{"formula": "BeMn3Te4", "sg": "Cm", "xc": "TASK", "largest spin moment on one atom [μB]": 4.352}
{"formula": "VWSe2Te2", "sg": "P3m1", "xc": "HISS", "largest spin moment on one atom [μB]": 1.766}
{"formula": "barium nickel oxide Ba3NiO4", "sg": "R-3c, #167", "case": "-1.2% uniaxial strain along [11-20]", "xc": "HSEsol", "largest spin moment on one atom [μB]": 1.476, "energy relative to the unstrained cell [meV/atom]": 0.928, "uniaxial stress, positive in tension [GPa]": -1.428}
{"formula": "O", "sg": "P42/mnm", "case": "at 1.5 GPa", "xc": "rVV10", "largest spin moment on one atom [μB]": 0.811}
{"formula": "CrCdGaF6", "sg": "P312", "xc": "HSE", "largest spin moment on one atom [μB]": 2.591}
{"formula": "VClBr3", "sg": "Pmn21", "case": "at 1 GPa", "xc": "r²SCAN+D3(BJ)", "largest spin moment on one atom [μB]": 0.972}
{"formula": "iron(III) tantalate", "sg": "F222, #22", "lab value": "FeTaO4 (P42/mnm): ordered moment = 2.96 μB (for Fe, 77 K)", "xc": "N12", "largest spin moment on one atom [μB]": 3.515}
{"formula": "rubidium chromium sulfide RbCrS2", "sg": "R3m, #160", "case": "-2% biaxial strain in the (10-10) plane", "xc": "r²SCAN", "largest spin moment on one atom [μB]": 2.959, "energy relative to the unstrained cell [meV/atom]": 7.039, "mean in-plane stress, positive in tension [GPa]": -2.671}
{"formula": "iron gold fluoride FeAuF6", "sg": "R-3, #148", "xc": "BLYP", "largest spin moment on one atom [μB]": 3.763}
{"formula": "Bi2TmO4Br", "sg": "P4/mmm, #123", "case": "+1.5% biaxial strain in the (001) plane", "xc": "PBEsol+U+SOC", "largest spin moment on one atom [μB]": 1.312, "largest orbital moment on one atom, in size [μB]": 1.691}
{"formula": "silver iron tin sulfide Ag2FeSnS4", "sg": "Fmm2, #42", "xc": "optB86b-vdW", "largest spin moment on one atom [μB]": 3.019}
{"formula": "ferrous pyrophosphate", "sg": "C2/m, #12", "xc": "HSEsol", "largest spin moment on one atom [μB]": 3.718}